First-principles data

Q: What does LAK on r²SCAN geometries give for a Ga atom (bonded to 4 O; 3.21 Å from the defect) at interstitial H (charge -1; as H on metal; nearest metals Zn at 1.6 Å, Ga at 1.8 Å, Ga at 2.7 Å, Ga at 2.8 Å and Ga at 2.8 Å) in a-Ga-Zn-O (cation ratio Ga:Zn = 5:1) (remark: such values missed their lab check; a learned potential made the glass; usually not the lowest form at this charge)?
A: The ⁷¹Ga QCC (C_Q) is -10.7 MHz.

Task: estimate the HSE06 on r²SCAN geometries result for a Ga atom (with a share of the trapped electrons; neighbours O at 1.97, 2.00, 2.08 and 2.10 Å; nearest metal Ga at 2.52 Å; 1.55 Å from the defect) at an O vacancy with one H 2.2 Å away (charge -1; as H on metal; the missing O was bonded to 3 Ga; the metals nearest to the vacant site are Ga at 1.5 Å, Ga at 1.6 Å, Ga at 2.2 Å, In at 3.2 Å and Ga at 3.4 Å) in a-In-Ga-O (cation ratio In:Ga = 1:5) (remark: such values missed their lab check; a learned potential made the glass; metals trap two of the electrons, and in HSE06 such forms are almost never as stable as charge +1).
Answer: ⁷¹Ga QCC (C_Q) -13.2 MHz and ηQ 0.57